Simulation summary

Crystal	Symmetry	System	Functional	Remark	Result
Lu₃Zr	No. 221	lattice fixed to that of Sc₃Zr	DFT (r2SCAN)	-	calculated band gap 0.00 eV
Br	No. 87	-	TASK	-	calculated band gap 2.37 eV
ordered Sn₀.₄Si₀.₁Ge₀.₅	No. 8	-	r2SCAN+rVV10	-	calculated band gap 0.00 eV
ordered CoPt₄Zn₀.₅Cd₀.₅	No. 139	-	hybrid DFT (HSE06)	-	calculated band gap 0.00 eV
ordered Ta₀.₅Nb₀.₅CoSi	No. 115	biaxial ε∥ = -0.75%, (001) plane	MACE-MPA-0 (machine-learned potential)	-	strain energy per atom 1.605 meV atom⁻¹; average in-plane stress (tensile positive) -2.256 GPa
CaYIr₄	No. 216	biaxial ε∥ = +3%, (001) plane	PET-OMat-S (machine-learned potential)	-	strain energy per atom 22.70 meV atom⁻¹; average in-plane stress (tensile positive) 6.231 GPa
MgInBr₂Cl	No. 123	-	rev-vdW-DF2	doubtful: the cell and its end members may not have kept one structure	ΔE_mix vs. Pm3̄m MgInCl₃ and Pm3̄m MgInBr₃ -4.186 meV atom⁻¹
ordered In₀.₆Ga₀.₂Al₀.₂N	No. 160	-	hybrid DFT (HSE06)	-	calculated Eg^dir 1.186 eV; directionally averaged hole effective mass (harmonic mean) 0.366 m_e
ordered ZrI₀.₅Cl₀.₅Br₂	No. 6	-	r2SCAN+D3(BJ)	-	calculated band gap 0.33 eV
Zr₅Mo₂	No. 139	-	PBEsol+DMFT	-	largest screened d-shell local moment in the paramagnetic phase 0.212 μB; largest instantaneous d-electron local moment 1.778 μB; quasiparticle mass renormalisation 1.060
ordered In₀.₂₅Al₀.₇₅P₀.₅As₀.₅	No. 8	-	DFT-PBEsol	-	lowest zone-centre optic mode frequency (negative when imaginary) 61.70 cm-1
ordered InAs₀.₅P₀.₂₅Sb₀.₂₅	No. 82	-	PET-OMAD-S+D3(BJ) (machine-learned potential)	-	isotropic shear modulus μ (Hill approximation) 24.54 GPa; VRH-averaged elastic modulus E 64.34 GPa; c11 77.45 GPa; c12 46.98 GPa; c13 46.09 GPa; c33 77.04 GPa
SrMgZn₂	No. 166	-	MACE-MPA-0 (machine-learned potential)	-	lowest zone-centre optic mode frequency (negative when imaginary) 83.59 cm-1
Ga₂SnI₆	No. 146	-	PBEsol+D3(BJ)	-	cell volume per atom 35.2 Å³/atom
Sn₃Si₆C	No. 44	biaxial ε∥ = +1%, (001) plane	rev-vdW-DF2	-	cell volume per atom 22.6 Å³/atom
Ta₂RuRh	No. 225	-	LDA (VWN)	-	DOS within ~0.2 eV of EF 1.504 states/eV per atom; mean Fermi velocity ⟨vF⟩ 3.258 10⁵ m/s